diamond cubic Si (Fd-3m), interstitial Ti, in the lowest form on its migration path; r2SCAN meta-GGA (remark: this method missed its lab check); principal value of the isotropic elastic dipole tensor, P, for q = +1 and E_F = E_VBM (positive = expansive): 5.3 eV